Computed values

LaCu4Si3 in No. 123 was studied in DFT (r2SCAN), where its ΔEf equals -0.36 eV/atom.